r2SCAN gives In4C3PH11F12 (Cm) a B_0 of 43 GPa. PET-MAD, harmonic, on a structure that the potential relaxed and DFT didn't gives Ir3Cu5 (P4132) a frequency of the softest zone-centre optic mode with a machine-learning interatomic potential (negative when imaginary) of 79 cm⁻¹, a MLIP highest zone-center phonon frequency without the non-analytical correction of 247 cm⁻¹, a lowest cell-doubling zone-boundary phonon frequency (MLIP, imaginary modes shown as negative) of 53 cm⁻¹, a wavenumber of the largest imaginary mode from a machine-learned force field (written as negative, 0 if absent) of 0 cm⁻¹, a MLIP maximum phonon frequency of 247 cm⁻¹ and a first moment of the normalised phonon DOS from a machine-learned potential of 154 cm⁻¹.